La2Y2Zn3Ga (R3m, #160) / r2SCAN / density of states within about 0.4 eV of the Fermi level 0.841 states/eV per atom / shear modulus (Hill average) 30.02 GPa / Young's modulus (Hill average) 76.58 GPa / energy of mixing from La4Zn3Ga and Y4Zn3Ga in the R-3m structure 22.17 meV/atom / Poisson's ratio (Hill average) 0.275 / longitudinal speed of sound in a polycrystal 4.004 km/s
La2Rh3Al (R-3m), neutral Rh-on-La antisite, 24-atom cell / HSEsol / density of states within about 0.4 eV of the Fermi level 0.354 states/eV per atom
Hf2TiNbN4 (I-4m2), neutral N vacancy (next to 3 Hf, 1 Nb and 2 Ti), 32-atom cell / PBEsol / density of states within about 0.4 eV of the Fermi level 0.408 states/eV per atom
La2Pd3AuP4 (P-4m2, #115), neutral Au-on-Pd antisite defect (4-fold site), 40-atom simulation cell / PBEsol / density of states within about 0.4 eV of the Fermi level 0.339 states/eV per atom
G-phase MnAl12 / vdW-DF-cx / density of states within about 0.4 eV of the Fermi level 0.294 states/eV per atom
Zr3RuZn2 (P4/mmm, #123) / LDA (VWN) / density of states within about 0.4 eV of the Fermi level 0.573 states/eV per atom
BaSrPd2Zn2 (P-3m1), neutral Sr-on-Ba antisite, 24-atom cell / MS-PBEl / density of states within about 0.4 eV of the Fermi level 0.410 states/eV per atom
TiRh2Ni (P4/mmm, #123), neutral Ni vacancy, 32-atom simulation cell / HISS / density of states within about 0.4 eV of the Fermi level 0.594 states/eV per atom
Nb3Mo13 (Pm-3m), neutral Nb vacancy, 32-atom cell / r2SCAN+D3(BJ) / density of states within about 0.4 eV of the Fermi level 0.619 states/eV per atom
Y5AgCu2 (I4/mcm, #140), neutral Cu vacancy, 32-atom simulation cell / HSE06 / density of states within about 0.4 eV of the Fermi level 0.951 states/eV per atom
Hf3Ge2 (P4/mbm, #127), Be incorporated on the Ge sublattice, 1 of 12 replaced / r2SCAN / density of states within about 0.4 eV of the Fermi level 0.634 states/eV per atom
VPt14Ni (P4/mmm, #123) / PBEsol / density of states within about 0.4 eV of the Fermi level 1.296 states/eV per atom / spin polarisation near the Fermi level -5.55 % / largest spin moment on one atom 0.588 μB
HfCoSn (P-62c), neutral Sn-on-Co antisite (10-fold site), 36-atom cell / LDA (VWN) / density of states within about 0.4 eV of the Fermi level 0.452 states/eV per atom
Sc6Ag5Bi (C2/m, #12), Lu incorporated on the Sc sublattice (next to 6 Ag, 2 Bi and 6 Sc), 1 of 12 replaced / r2SCAN / density of states within about 0.4 eV of the Fermi level 0.856 states/eV per atom
SrCuMnTe3 (P21/m) / PBEsol / density of states within about 0.4 eV of the Fermi level 0.449 states/eV per atom / spin polarisation near the Fermi level 63.54 % / shear modulus (Hill average) 13.18 GPa / Young's modulus (Hill average) 35.36 GPa / largest spin moment on one atom 3.857 μB / Poisson's ratio (Hill average) 0.341
NbW2SnS8 (P3m1) / GFN1-xTB (tight binding) (remark: doubtful: it relaxed to a cell whose proportions differ from the given one's by over 8%) / density of states within about 0.4 eV of the Fermi level 0.331 states/eV per atom
Ag3Sn (P63/mmc, #194), neutral Sn-on-Ag antisite defect, 24-atom simulation cell / PBEsol / density of states within about 0.4 eV of the Fermi level 0.273 states/eV per atom
Sc4CoPd2Zn (R-3m, #166) / PBEsol / density of states within about 0.4 eV of the Fermi level 0.672 states/eV per atom
La2Rh3ZnSi4 (P-4m2, #115), neutral Si vacancy (site 2 of 3), 40-atom simulation cell / HSE06 / density of states within about 0.4 eV of the Fermi level 0.495 states/eV per atom
Hf2Zr2CN3 (R-3m, #166), neutral Hf vacancy, 32-atom simulation cell / revTPSS / density of states within about 0.4 eV of the Fermi level 0.234 states/eV per atom
CrRh2Sn (P4/mmm, #123), Ru incorporated on the Rh sublattice, 1 of 16 replaced / PBEsol / density of states within about 0.4 eV of the Fermi level 0.767 states/eV per atom / spin polarisation near the Fermi level 56.21 % / net spin moment of the cell 27.55 μB / largest spin moment on one atom 3.149 μB
Ru2Co4Cu (P3m1, #156) / PBEsol / density of states within about 0.4 eV of the Fermi level 1.038 states/eV per atom / spin polarisation near the Fermi level -29.20 % / shear modulus (Hill average) 117.5 GPa / Young's modulus (Hill average) 303.6 GPa / elastic constant C11 434.7 GPa / elastic constant C12 180.6 GPa
ordered TiMoS2.5Te1.5 (P3m1, #156) / LDA / density of states within about 0.4 eV of the Fermi level 0.486 states/eV per atom
Y2CoNiB2N2 (P-4m2, #115), neutral Co-on-Ni antisite defect, 32-atom simulation cell / HSE06 / density of states within about 0.4 eV of the Fermi level 0.228 states/eV per atom
SrZn4Si3 (P4/mmm, #123), neutral Si-on-Zn antisite defect, 32-atom simulation cell / BEEF-vdW / density of states within about 0.4 eV of the Fermi level 0.208 states/eV per atom
Cu3Ge (Pm-3m, #221) / r2SCAN / density of states within about 0.4 eV of the Fermi level 0.318 states/eV per atom
MnRuNiAl (F-43m, #216), neutral Ni vacancy, 32-atom simulation cell / r2SCAN / density of states within about 0.4 eV of the Fermi level 0.585 states/eV per atom / spin polarisation near the Fermi level 56.10 % / net spin moment of the cell 32.62 μB / largest spin moment on one atom 3.608 μB
Au3Cu (Pmmn) / HSE12s / density of states within about 0.4 eV of the Fermi level 0.231 states/eV per atom
Sc4FeCo3 (I4/mmm), Rh substituting for Co (site 1 of 2), 1 in 12 / AM05 / density of states within about 0.4 eV of the Fermi level 0.881 states/eV per atom
MgSc2Si2 (P4/mbm, #127), Nb incorporated on the Sc sublattice, 1 of 12 replaced / HISS / density of states within about 0.4 eV of the Fermi level 0.245 states/eV per atom
Nb5As4 (I4/m, #87), Ta incorporated on the Nb sublattice (12-fold site), 1 of 15 replaced / BEEF-vdW / density of states within about 0.4 eV of the Fermi level 0.438 states/eV per atom
PdNi5Se8 (I-4m2), neutral Se vacancy (next to 4 Ni), 28-atom cell / r2SCAN / density of states within about 0.4 eV of the Fermi level 0.540 states/eV per atom